GGA-PBE run on orthorhombic Gd3CeO4 (No. 38) finished: maximum first-shell bond length around cerium = 2.335 angstrom